First-principles data

melt-quenched amorphous InGaZnO4 (quench rate 270 K/ps), O atom (bonded to 2 In and 2 Zn at 1.99 to 2.09 Å), sample 3, generated by quenching, no defect introduced; HSE06 on r2SCAN geometries (remark: such values missed their lab check; a learned potential made the glass); C_Q(¹⁷O): -2.58 MHz